{"formula": "ScTaCl8", "sg": "P2", "xc": "PBE+D3(BJ)", "electron band mass [m_e]": 2.76}
{"formula": "Ca2ZrSnO6", "sg": "P4/mmm", "xc": "vdW-DF-cx", "electron band mass [m_e]": 0.36}
{"formula": "Ag6GeWS8", "sg": "Pm", "xc": "r2SCAN+rVV10", "electron band mass [m_e]": 0.96}
{"formula": "ordered WS0.5Se1.5", "sg": "C2/m", "case": "strained +4.5% in shear between [010] and [100]", "xc": "GFN1-xTB (tight binding)", "remark": "doubtful", "electron band mass [m_e]": 0.62}
{"formula": "M'-YTaO4", "sg": "P2/c", "case": "+1.5% biaxial strain in the (100) plane", "xc": "LDA", "electron band mass [m_e]": 1.58}
{"formula": "InGaSSe", "sg": "R3m", "xc": "PBE+D3(BJ)", "electron band mass [m_e]": 0.12}
{"formula": "Mg3Zn3S5Se", "sg": "P3m1", "xc": "r²SCAN", "electron band mass [m_e]": 0.23}
{"formula": "ZrSi4C5", "sg": "R3m", "xc": "GFN1-xTB (tight binding)", "electron band mass [m_e]": 2.19}
{"formula": "BaSrTi2O6 (BST50)", "sg": "P4/mmm", "case": "-1% isotropic strain within the (110) plane", "xc": "GGA-PBEsol", "electron band mass [m_e]": 0.55}
{"formula": "Ca2Mg4SbBi3", "sg": "Cm", "xc": "LDA", "remark": "doubtful", "electron band mass [m_e]": 0.27}
{"formula": "Sc2AgCuCl8", "sg": "P-4", "case": "+1.5% isotropic strain within the (110) plane", "xc": "GGA-PBE", "electron band mass [m_e]": 1.21}
{"formula": "GaB4P5", "sg": "Cm", "xc": "GFN1-xTB (tight binding)", "remark": "doubtful", "electron band mass [m_e]": 0.50}